Task: estimate the EAM (force field) result for the FeCo₄(0 0 1) surface (space group C2/m, #12) (15.8 Å film).
Answer: γ_surf 2.21 J/m2

Task: estimate the GGA-PBEsol result for the Ni₂MnGa(1 0 0) surface (space group I4/mmm, #139) (3.7 Å film).
Answer: γ_surf 2.06 J/m2